With LDA, we obtain for a neutral C monovacancy in V₃CN₂ (P3̄m1) (supercell size: 24 atoms) a density of states within about 0.4 eV of the Fermi level of 0.738 states/eV per atom.
Calculations on a Sn substitutional on Si in trinickel silicide (Pm3̄m) (substitution level 1/8) with PBE yield a lattice constant a of 3.536 Å, a mean distance from the doped site to its 12 nearest neighbours of 2.585 Å and a change in volume per atom of 2.682 %.
With revPBE+D3(BJ), we obtain for a neutral Sb-on-As antisite (site 1 of 3) in Ga₅As₃Sb₂ (Cm) (supercell size: 30 atoms) a calculated widest gap near the Fermi level of 0.264 eV and a calculated gap between filled and empty levels of 0.264 eV. As measured, GaAs0.6Sb0.4 (alloy, F-43m) has a band gap of 0.95 eV (298 K, E0 transition; flash-evaporated films and bulk samples, optical measurement).
Calculations on ZrAg₅Sn₂ (Pmm2) with LDA yield a density of states within about 0.4 eV of the Fermi level of 0.425 states/eV per atom.
With B3LYP, we obtain for a neutral Cu interstitial defect in wurtzite magnesium telluride (biaxially strained by -0.75% in the (0001) plane, cell of 36 atoms) a largest spin moment on one atom of 0.155 μB.
Calculations on the rock salt lithium iodide (110) surface (4.3 Å thick film) with PBEsol yield an electron affinity of 2.13 eV. In the lab, LiI (Fm-3m) shows an electron affinity of 1.4 eV.
With PBEsol, we obtain for a neutral Si monovacancy (next to 9 Si, 3 Ti and 2 W) in TiWSi₄ (F222) (pure-element reservoirs, 36-atom supercell) a formation energy of 1.72 eV.
Calculations on HfZrCN (P3m1) with PBE yield a density of states within about 0.4 eV of the Fermi level of 0.316 states/eV per atom.
With PW91, we obtain for the Al₂NP (112̄0) surface (P3m1) (8.7 Å thick film) (remark: doubtful: it includes the strain energy of another functional's geometry) a surface energy of 0.39 J/m2.
Calculations on a (100) film of titanium monosilicide (about 10 Å thick, with vanadium in place of the outermost silicon) with PBEsol yield a density of states within about 0.2 eV of the Fermi level of 1.013 states/eV per atom.
With optB88-vdW, we obtain for a Hf substitutional on Ti (next to 3 Ge and 7 Si) in Ti₂GeSi₃ (C2) (substitution level 1/12) (remark: doubtful: it includes the strain energy of another functional's geometry) a substitution energy of 0.00 eV.
Calculations on NiCu₃ (R3̄m) with SevenNet-0 (machine-learned potential) yield a volume of 11.5 Å³/atom.
With r2SCAN+rVV10, we obtain for a sheet of HfSnS₂Se₂ (P2/m) (2-layer-thick film) an electron affinity of 6.29 eV.
With PBE, we obtain for the Ti₂N₂O (110) surface (Cmc2₁) (5.1 Å thick film) an electron affinity of 2.56 eV.
With r²SCAN, we obtain for HfZr₃O₈ (Immm) a calculated band gap of 4.19 eV.
Calculations on AgInCl₄ (C2/m) with HSE06 yield a calculated band gap of 3.23 eV.